Computed values

DFT-PBEsol gives Rb2TiCl4Br2 (space group Imm2, orthorhombic) (remark: doubtful) a me* of 1.96 m₀.
DFT-PBE predicts that ordered Ge0.5Si0.5O2 (space group P21, monoclinic) ((001) plane strained biaxially by +1.5%, remaining dimensions unchanged) has a me* of 0.60 m₀.
DFT-PBE predicts that RbCuTiN2 (space group P-4m2, tetragonal) (+3% strain along [100], no Poisson relaxation) has a me* of 0.41 m₀.
DFT-PBE predicts that Li5SbO5 (space group C2/m, monoclinic) (-3% [001] uniaxial strain) has a me* of 0.53 m₀.
DFT-PBEsol gives ordered ScIn0.5Ga0.5O3 (space group R3, rhombohedral) (+2.4% strain along [11-20], no Poisson relaxation) a me* of 0.37 m₀.
DFT (LDA) predicts that InGa3Al2P6 (space group P-4m2) has a me* of 0.34 m₀.
DFT-PBE gives CuGaSSe (space group Cc, monoclinic) ((100)-plane biaxial strain: -2.4%) a me* of 0.08 m₀.
DFT-PBE gives a 2D sheet of BiSbGa2Te6 (in-plane strain: +3%, biaxial) a me* of 0.21 m₀.
DFT-PBEsol gives BePb3S3Se (space group R3m, rhombohedral) a me* of 0.61 m₀.
DFT-PBE predicts that ordered Sc0.5Ga0.25Al0.25N (space group R3m, rhombohedral) (at p = 3 GPa) has a me* of 0.38 m₀.
AM05 predicts that ordered Sn0.5Ge0.25Si0.25O2 (space group Cmm2, orthorhombic) ((001)-plane biaxial strain: +1%) has a me* of 0.20 m₀.
optB88-vdW gives ScPb2SbO6 (space group P4/mmm, tetragonal) (-1% [110] uniaxial strain) a me* of 0.32 m₀.
DFT-PBE gives cubic CsSnBr3 (space group Pm-3m) (-1% uniaxial strain along [110]) a me* of 0.14 m₀.
DFT-PBE predicts that Mg5Zn2O7 (space group I4/mmm) (+1.2% uniaxial strain along [001]) has a me* of 0.30 m₀.
revPBE predicts that MgAl2O4 (space group R3m, rhombohedral) has a me* of 0.38 m₀.
rev-vdW-DF2 predicts that paraelectric SbSI (space group Pnma) has a me* of 0.33 m₀.